Calculated properties

Q: What does r2SCAN+U give for Y₂AgNiO₅ (Pna2₁)?
A: The volumetric mass density is 5.72 g/cm³ and the formation energy with respect to competing phases is 108 meV/atom.

Q: What does r2SCAN+rVV10 give for Au₂RuSe₃ (P1)?
A: The volumetric mass density is 9.81 g/cm³, the formation energy with respect to competing phases is 67 meV/atom, the cohesive energy E_c is 3.98 eV per atom and the DOS(E_F) is 0.11 per eV per atom.

Q: What does r2SCAN meta-GGA give for WCuSi (Pbcm)?
A: The volumetric mass density is 11.49 g/cm³, the formation energy with respect to competing phases is 61 meV/atom, the cohesive energy E_c is 5.61 eV per atom and the DOS(E_F) is 0.27 per eV per atom.

Task: estimate the r2SCAN+U result for Li₅Mn₂CrTi₂O₁₀ (C2/m).
Answer: volumetric mass density 3.92 g/cm³